When LiNbRhIn in F-43m is calculated with r2SCAN with spin-orbit coupling, the valley splitting of the valence edge in r2SCAN is 30 meV.
We ran r2SCAN with spin-orbit coupling on Na2PtI6 in Fm-3m and found that its valley splitting of the valence edge in r2SCAN is 0.000 meV.
We ran r2SCAN with spin-orbit coupling on YAgPo2 in P3m1 and found that its valley splitting of the valence edge in r2SCAN is 0.000 meV.
When Li2Sr2SbP in P-6m2 is calculated with r2SCAN with spin-orbit coupling, the valley splitting of the valence edge in r2SCAN is 0.000 meV.
We ran r2SCAN with spin-orbit coupling on rock-salt barium monotelluride and found that its valley splitting of the valence edge in r2SCAN is 0.000 meV.
We ran r2SCAN with spin-orbit coupling on WSeBr4 in Cc and found that its valley splitting of the valence edge in r2SCAN is 86 meV.
We ran r2SCAN with spin-orbit coupling on Cs2ZnSiTe4 in C2 and found that its valley splitting of the valence edge in r2SCAN is 0.000 meV.
When PbTeI6 in R3 is calculated with r2SCAN with spin-orbit coupling, the valley splitting of the valence edge in r2SCAN is 132 meV.